Q: What does r2SCAN+rVV10 give for a S adatom on Rh(100) (remark: the program warned about an electronic state)?
A: The nearest Rh neighbor distance at the minimum-energy binding site is 2.32 Å, the height h at the preferred adsorption site, above the top atom of the clean surface is 1.36 Å, the q_Bader at the most stable adsorption site is -0.37 e and the absolute value of the Hirshfeld-projected spin moment on the adatom, most stable site is 0.00 Bohr magnetons.